Crystal, System, Functional, Remark, ²⁷Al Fermi contact coupling A_iso [MHz], Axial part b of the aluminum-27 hyperfine interaction (A∥ = A_iso + 2b) [MHz]
aluminum nitride (AlN), "sodium on the aluminum site (NaAl), charge +2, spin 1, about C3v symmetry, nucleus: Al with 4 N at 1.87 to 1.91 Å, 3.25 Å from the atom with the most spin, mean of 3 alike", DD-PBE0 on HSE06 geometries, the ground state is unsure; may be spin-contaminated; the isotropic part lacks core polarization, 13.8, 0.61
alpha-aluminium oxide, "fluorine on the oxygen site paired with carbon on the aluminum site (FO–CAl), charge +3, spin 1/2, about C1 symmetry, nucleus: Al with 5 O at 1.80 to 1.92 Å, 1.9 Å from the atom with the most spin", DD-PBE0 on HSE06 geometries, the isotropic part lacks core polarization, -18.4, 1.11